Within hybrid DFT (HSE06), substitutional F at the O site in amorphous InGaZnO4 quenched at 3 K/ps (O site originally coordinated by Zn (1.99 Å) and two In (2.03 and 2.05 Å)) (remark: a learned potential made the glass; not checked against measurements; one site in one model) is found to have a ΔE for filling V_O with ½F2 (q = 0 → +1, E_F = E_CBM, negative if favorable) of -3.73 eV and a ΔE for filling V_O with ½F2 (q = +2 → +1, E_F = E_CBM, negative if favorable) of -4.62 eV.